Computed values

When Cr₃Ge (space group Pm3̄n) (-1% (001) biaxial strain) is calculated with PET-OMAD-S (machine-learned potential), the lowest optical phonon frequency at Γ (imaginary shown as negative) is 159.0 cm⁻¹.
When Sc2ZrN2 (space group Immm) is calculated with PBEsol, the lowest optical phonon frequency at Γ (imaginary shown as negative) is 194.8 cm⁻¹, the electron-phonon coupling constant λ is 0.308 and the conduction-electron mean free path at room temperature is 7.058 nm.
When TaPO5 (space group P4/nmm) (at 5 GPa) is calculated with PBEsol, the lowest optical phonon frequency at Γ (imaginary shown as negative) is -74.23 cm⁻¹, the relative permittivity εr (electronic contribution, averaged over directions) is 4.129, the static refractive index n(0) averaged over directions is 2.032 and the birefringence Δn (ne − no) is 0.092.
When iron disilicide (space group P4/mmm) (uniaxial strain ε = +1% along [001]) is calculated with r2SCAN, the lowest optical phonon frequency at Γ (imaginary shown as negative) is 239.0 cm⁻¹.
We ran MACE-MPA-0 (machine-learned potential) on WC₂ (space group R3̄m) (constrained to the WB₂ lattice) and found that its lowest optical phonon frequency at Γ (imaginary shown as negative) is -168.6 cm⁻¹.
When Cd₄RbP₂Sb (space group R3̄m) is calculated with MACE-MPA-0 (machine-learned potential), the lowest optical phonon frequency at Γ (imaginary shown as negative) is 34.69 cm⁻¹.
We ran PET-OMat-S (machine-learned potential) on GaIn₅P₅As (space group P3m1) (-1% (112̄0) biaxial strain) and found that its lowest optical phonon frequency at Γ (imaginary shown as negative) is 31.59 cm⁻¹.
When Zn₆Se₅O (space group Pm) (constrained to the Zn₆S₅O lattice) is calculated with PBEsol, the lowest optical phonon frequency at Γ (imaginary shown as negative) is 10.06 cm⁻¹.